{"formula": "TiSn2Se6", "sg": "R-3", "case": "isolated sheet, 1 layer thick", "xc": "PBE+D3(BJ)", "cleavage energy [J/m^2]": 0.41}
{"formula": "WMoTe2SSe", "sg": "P1", "xc": "PBE0@PBE", "computed maximum bandgap in the neighbourhood of the Fermi energy [eV]": 1.809, "computed highest occupied to lowest unoccupied eigenvalue gap [eV]": 1.809}
{"formula": "Ge2BiSbTe5", "sg": "Cm", "case": "(010) surface, 6.1 Å film", "xc": "GGA-PBEsol", "VBM depth below vacuum [eV]": 4.48}
{"formula": "CaCo2P2", "sg": "I4/mmm", "case": "(100) surface, 5.7 Å film", "xc": "r²SCAN", "WF [eV]": 4.05}
{"formula": "CoNi2Si6", "sg": "P-3m1", "case": "(10-10)-oriented surface, 9.8 Å thick layer", "xc": "vdW-DF", "WF [eV]": 4.71}
{"formula": "Ge2Sn3Si3", "sg": "R3m", "xc": "PET-OMAD-S (machine-learned potential)", "remark": "doubtful: the cell and its end members may not have kept one structure", "alloy formation enthalpy from the R3m parent compounds GeSi3 and GeSn3 [meV atom⁻¹]": 90.42}
{"formula": "TiRuO4", "sg": "P-421m", "case": "(100)-oriented surface, 4.7 Å thick layer", "xc": "r2SCAN+SOC", "remark": "doubtful: it includes the strain energy of another functional's geometry", "surface formation energy [J/m^2]": 1.40}
{"formula": "Y2TaNbO8", "sg": "P1", "case": "P_O center (site 3 of 8), 1 out of 16", "xc": "GGA-PBEsol", "lattice parameter a [angstrom]": 5.232, "cell parameter along the b axis [angstrom]": 5.318, "cell length c [angstrom]": 5.470, "mean distance between the dopant and its 5 nearest neighbours [angstrom]": 2.411, "change in average atomic volume [%]": 6.717}